{"compound": "In2Ga6P7As", "space_group": "Cm", "system": "neutral P-on-Ga antisite (PGa) (site 4 of 4), supercell size: 32 atoms", "method": "GGA-PBEsol", "mean outward displacement of first-shell atoms from the defect site [Å]": -0.008, "maximum displacement of a host atom from its unrelaxed position [Å]": 0.119}
{"compound": "Co3Ni3Si4", "space_group": "Pmm2", "system": "neutral vacancy on the Si sublattice (VSi) (site 2 of 4), supercell size: 30 atoms", "method": "r²SCAN", "mean outward displacement of first-shell atoms from the defect site [Å]": -0.235, "maximum displacement of a host atom from its unrelaxed position [Å]": 0.264}
{"compound": "Cd2Hg2Zn3Te7", "space_group": "Cm", "system": "neutral Cd-on-Hg antisite (CdHg) (site 2 of 2), supercell size: 42 atoms", "method": "r²SCAN", "mean outward displacement of first-shell atoms from the defect site [Å]": -0.007, "maximum displacement of a host atom from its unrelaxed position [Å]": 0.011}
{"compound": "Hf4GaN2", "space_group": "P21/m", "system": "neutral vacancy on the Ga sublattice (VGa), supercell size: 28 atoms", "method": "r²SCAN", "mean outward displacement of first-shell atoms from the defect site [Å]": -0.117, "maximum displacement of a host atom from its unrelaxed position [Å]": 0.234}
{"compound": "Cd5S3Se2", "space_group": "Imm2", "system": "neutral Se vacancy, 30-atom cell", "method": "HSE", "mean outward displacement of first-shell atoms from the defect site [Å]": -0.304, "maximum displacement of a host atom from its unrelaxed position [Å]": 0.609}
{"compound": "PtBi2Se", "space_group": "R-3m", "system": "neutral Bi vacancy, 28-atom cell", "method": "r²SCAN", "mean outward displacement of first-shell atoms from the defect site [Å]": 0.039, "maximum displacement of a host atom from its unrelaxed position [Å]": 0.079}
{"compound": "FrBrCl3", "space_group": "P1", "system": "neutral vacancy on the Cl sublattice (VCl) (site 1 of 6), supercell size: 30 atoms", "method": "r²SCAN", "mean outward displacement of first-shell atoms from the defect site [Å]": -0.381, "maximum displacement of a host atom from its unrelaxed position [Å]": 0.478}
{"compound": "Ti2MnTe6", "space_group": "P-3m1", "system": "neutral vacancy on the Te sublattice (VTe) (site 1 of 3), supercell size: 36 atoms", "method": "r2SCAN+rVV10", "mean outward displacement of first-shell atoms from the defect site [Å]": 0.186, "maximum displacement of a host atom from its unrelaxed position [Å]": 0.308}
{"compound": "Ga5AlAs3Sb3", "space_group": "Cm", "system": "neutral vacancy on the Ga sublattice (VGa) (site 4 of 5), supercell size: 36 atoms", "method": "r²SCAN", "mean outward displacement of first-shell atoms from the defect site [Å]": -0.171, "maximum displacement of a host atom from its unrelaxed position [Å]": 0.328}
{"compound": "ordered Ba0.75Ca0.25F2", "space_group": "I4/mmm", "system": "neutral vacancy on the F sublattice (VF), supercell size: 24 atoms", "method": "r²SCAN", "mean outward displacement of first-shell atoms from the defect site [Å]": -0.009, "maximum displacement of a host atom from its unrelaxed position [Å]": 0.110}
{"compound": "Zr2Ti2CrN5", "space_group": "R3m", "system": "neutral Zr-on-Cr antisite (ZrCr), supercell size: 40 atoms", "method": "r²SCAN", "mean outward displacement of first-shell atoms from the defect site [Å]": 0.084, "maximum displacement of a host atom from its unrelaxed position [Å]": 0.104}
{"compound": "MgVRuCo", "space_group": "F-43m", "system": "neutral vacancy on the Mg sublattice (v_Mg), supercell size: 32 atoms", "method": "r²SCAN", "mean outward displacement of first-shell atoms from the defect site [Å]": -0.091, "maximum displacement of a host atom from its unrelaxed position [Å]": 0.111}
{"compound": "ordered RuGe0.5Si0.5", "space_group": "Fm-3m", "system": "neutral vacancy on the Si sublattice (VSi), supercell size: 32 atoms", "method": "r²SCAN", "mean outward displacement of first-shell atoms from the defect site [Å]": 0.074, "maximum displacement of a host atom from its unrelaxed position [Å]": 0.100}
{"compound": "Y8GaSb3Te4", "space_group": "R-3m", "system": "neutral Ga-on-Sb antisite (GaSb), supercell size: 32 atoms", "method": "r²SCAN", "mean outward displacement of first-shell atoms from the defect site [Å]": -0.133, "maximum displacement of a host atom from its unrelaxed position [Å]": 0.154}
{"compound": "SrNiTeO6", "space_group": "P312", "system": "neutral vacancy on the O sublattice (VO), supercell size: 27 atoms", "method": "HSE", "mean outward displacement of first-shell atoms from the defect site [Å]": 0.208, "maximum displacement of a host atom from its unrelaxed position [Å]": 0.319}
{"compound": "HfTiGe", "space_group": "P31m", "system": "neutral vacancy on the Ge sublattice (VGe) (next to 6 Hf and 3 Ti), supercell size: 27 atoms", "method": "r²SCAN", "mean outward displacement of first-shell atoms from the defect site [Å]": 0.001, "maximum displacement of a host atom from its unrelaxed position [Å]": 0.084}
{"compound": "AuInSn", "space_group": "Cm", "system": "neutral vacancy on the Au sublattice (VAu) (site 1 of 4), supercell size: 36 atoms", "method": "r²SCAN", "mean outward displacement of first-shell atoms from the defect site [Å]": -0.162, "maximum displacement of a host atom from its unrelaxed position [Å]": 0.203}
{"compound": "K4CdCl6", "space_group": "R-3c", "system": "neutral vacancy on the K sublattice (VK) (8-fold site), supercell size: 44 atoms", "method": "r²SCAN", "mean outward displacement of first-shell atoms from the defect site [Å]": 0.106, "maximum displacement of a host atom from its unrelaxed position [Å]": 0.168}
{"compound": "ScHf5N6", "space_group": "C2/m", "system": "neutral N vacancy (site 1 of 2), 36-atom cell", "method": "r²SCAN", "mean outward displacement of first-shell atoms from the defect site [Å]": 0.030, "maximum displacement of a host atom from its unrelaxed position [Å]": 0.043}
{"compound": "K2PbCr2O8", "space_group": "R-3m", "system": "neutral vacancy on the Cr sublattice (VCr), supercell size: 26 atoms", "method": "r²SCAN", "mean outward displacement of first-shell atoms from the defect site [Å]": -0.557, "maximum displacement of a host atom from its unrelaxed position [Å]": 1.459}
{"compound": "AsOF", "space_group": "Pna21", "system": "neutral O vacancy, 24-atom cell", "method": "r2SCAN+D3(BJ)", "mean outward displacement of first-shell atoms from the defect site [Å]": -0.275, "maximum displacement of a host atom from its unrelaxed position [Å]": 0.654}
{"compound": "Ni3Bi2Se2", "space_group": "C2/m", "system": "neutral Se-on-Bi antisite (SeBi) (site 1 of 2), supercell size: 28 atoms", "method": "r²SCAN", "mean outward displacement of first-shell atoms from the defect site [Å]": -0.220, "maximum displacement of a host atom from its unrelaxed position [Å]": 0.336}
{"compound": "Nb4AlC2As", "space_group": "P-6m2", "system": "neutral vacancy on the Nb sublattice (VNb) (site 1 of 2), supercell size: 32 atoms", "method": "r²SCAN", "mean outward displacement of first-shell atoms from the defect site [Å]": 0.000, "maximum displacement of a host atom from its unrelaxed position [Å]": 0.092}
{"compound": "Ta2PdAl3", "space_group": "P63/mmc", "system": "neutral Pd-on-Al antisite, 36-atom cell", "method": "r²SCAN", "mean outward displacement of first-shell atoms from the defect site [Å]": 0.005, "maximum displacement of a host atom from its unrelaxed position [Å]": 0.085}
{"compound": "Pd3Ni3Ag2Sn4", "space_group": "P2/m", "system": "neutral vacancy on the Sn sublattice (VSn) (site 2 of 2), supercell size: 24 atoms", "method": "r²SCAN", "mean outward displacement of first-shell atoms from the defect site [Å]": 0.048, "maximum displacement of a host atom from its unrelaxed position [Å]": 0.575}
{"compound": "Nb11Mo", "space_group": "C2/m", "system": "neutral vacancy on the Nb sublattice (VNb) (site 5 of 5), supercell size: 36 atoms", "method": "r²SCAN", "remark": "doubtful: the result may have an error that comes from the set-up or the analysis", "mean outward displacement of first-shell atoms from the defect site [Å]": -0.052}
{"compound": "KLaTi2O6", "space_group": "P4/mmm", "system": "neutral Ti vacancy, 40-atom cell", "method": "r²SCAN", "mean outward displacement of first-shell atoms from the defect site [Å]": 0.113, "maximum displacement of a host atom from its unrelaxed position [Å]": 0.230}
{"compound": "Sc3ZnGa2", "space_group": "P4/mmm", "system": "neutral vacancy on the Ga sublattice (VGa), supercell size: 24 atoms", "method": "r²SCAN", "mean outward displacement of first-shell atoms from the defect site [Å]": -0.065, "maximum displacement of a host atom from its unrelaxed position [Å]": 0.106}
{"compound": "CsKMg2Sb2", "space_group": "P4mm", "system": "neutral Cs-on-K antisite (CsK), supercell size: 24 atoms", "method": "r²SCAN", "mean outward displacement of first-shell atoms from the defect site [Å]": 0.007, "maximum displacement of a host atom from its unrelaxed position [Å]": 0.033}
{"compound": "Mg4La2RhAg", "space_group": "Amm2", "system": "neutral La vacancy (17-fold site), 32-atom cell", "method": "r²SCAN", "mean outward displacement of first-shell atoms from the defect site [Å]": 0.611, "maximum displacement of a host atom from its unrelaxed position [Å]": 0.611}
{"compound": "In3Ga4AlSb8", "space_group": "Cm", "system": "neutral vacancy on the Ga sublattice (VGa) (site 1 of 4), supercell size: 48 atoms", "method": "r²SCAN", "mean outward displacement of first-shell atoms from the defect site [Å]": -0.208, "maximum displacement of a host atom from its unrelaxed position [Å]": 0.352}
{"compound": "CsUZrTe5", "space_group": "Pmma", "system": "neutral vacancy on the Zr sublattice (VZr), supercell size: 32 atoms", "method": "GGA-PBEsol", "mean outward displacement of first-shell atoms from the defect site [Å]": -0.112, "maximum displacement of a host atom from its unrelaxed position [Å]": 0.238}